orthorhombic BaMg5Si3 (Cmcm, No. 63) by DFT (r2SCAN) → average on-site IFC (Ba) 41 N/m, average on-site IFC (Mg) 78 N/m, average on-site IFC (Si) 92 N/m